When cubic MgPt (Pm$\bar{3}$m) is calculated with PBE, the net spin moment is 0.00 μB/atom.
We ran r2SCAN+rVV10 on rhombohedral NaTbSe$_2$ (R$\bar{3}$m) and found that its modulus of rigidity (G) is 30 GPa and its E is 73 GPa.